Within r²SCAN shifted to the HSE06 gap, Rb2U3HfO12 (No. 166) is found to have a direct absorption edge (α = 1 μm⁻¹) of 4.22 eV, a calculated absorption onset relative to the band gap of 0.49 eV, a direct absorption edge (α = 10 μm⁻¹) of 4.57 eV, a 589 nm absorption coefficient due to k-conserving transitions of 0.00 per μm and a η_max of an ideal 0.5 μm thick solar cell (direct transitions only) of 0.0 %.
Within r²SCAN+rVV10 shifted to the HSE06 gap, C20H13N3S (No. 2) is found to have a direct absorption edge (α = 1 μm⁻¹) of 3.18 eV, a calculated absorption onset relative to the band gap of 0.01 eV, a direct absorption edge (α = 10 μm⁻¹) of 3.26 eV, a 589 nm absorption coefficient due to k-conserving transitions of 0.00 per μm and a η_max of an ideal 0.5 μm thick solar cell (direct transitions only) of 3.0 %.
Within r²SCAN+rVV10 shifted to the HSE06 gap, Na2SiO2(OH)2·4H2O (P-1) is found to have a direct absorption edge (α = 1 μm⁻¹) of 7.17 eV, a calculated absorption onset relative to the band gap of 0.77 eV, a direct absorption edge (α = 10 μm⁻¹) of 7.92 eV, a 589 nm absorption coefficient due to k-conserving transitions of 0.00 per μm and a η_max of an ideal 0.5 μm thick solar cell (direct transitions only) of 0.0 %.
Within r²SCAN shifted to the HSE06 gap, LiRhSnO4 (No. 74) is found to have a direct absorption edge (α = 1 μm⁻¹) of 3.82 eV, a calculated absorption onset relative to the band gap of 0.43 eV, a direct absorption edge (α = 10 μm⁻¹) of 4.09 eV, a 589 nm absorption coefficient due to k-conserving transitions of 0.00 per μm and a η_max of an ideal 0.5 μm thick solar cell (direct transitions only) of 0.2 %.